[r2SCAN+rVV10] BaLaNiTe3 in Cmcm: magnitude of the Ni spin magnetic moment with spin-orbit coupling = 0.85 μ_B